Simulation summary

r2SCAN+U, scaled to measurement run on CsCaPO4 [P63] finished: Mn²⁺ emission energy (r2SCAN+U) = 2.53 eV
r2SCAN+U, scaled to measurement run on MgBH2F2(BF4) [P1, no. 1] finished: Mn²⁺ emission energy (r2SCAN+U) = 2.13 eV